DFT results

Calculations on a complex of F incorporated on the O sublattice and Mg incorporated on the Zr sublattice in m-zirconia (charge 0, spin 1/2, on the O site with 3 Zr at a mean 2.09 Å, about C1 symmetry, nucleus: Zr with 7 O at 2.03 to 2.26 Å, 2.2 Å from the atom with the most spin) with PBEsol on HSE06 geometries (remark: this charge is never the stable one; the isotropic part is numerically unsure by about 3 MHz; the isotropic part lacks core polarization) yield an a_iso(⁹¹Zr) of 8.90 MHz.
With PBEsol on HSE06 geometries, we obtain for a complex of La incorporated on the Zr sublattice and Ti incorporated on the Hf sublattice in HZO [Pc] (polar orthorhombic phase, Hf and Zr in alternate (001) planes, charge 0, spin 1/2, about C1 symmetry, nucleus: Zr with 7 O at 2.03 to 2.29 Å, 2.17 Å from the atom with the most spin) (remark: a lower, rearranged state exists; the isotropic part is numerically unsure by about 3 MHz; the isotropic part lacks core polarization) an a_iso(⁹¹Zr) of 9.20 MHz.